PbCl2 (space group Fm-3m, #225), in the unit cell of BaCl2
functional: GW (G₀W₀@LDA)
calculated band-gap energy: 4.90 eV
experimental value: unstrained PbCl2 (orthorhombic, Pnma): band gap 4.86 eV (5 K, from n=1 and n=2 excitons, assumed hydrogenic, exciton series)